{"compound": "Cu3AsTe4", "space_group": "I-42m", "method": "PET-MAD-S 1.6 (machine-learned potential)", "enthalpy of formation [eV atom⁻¹]": -0.08}
{"compound": "cubic BaPtSn", "space_group": "No. 198", "method": "DFT (LDA)", "near-Fermi-level density of states (DOS, window half-width ≈ 0.4 eV) [states/eV per atom]": 0.322}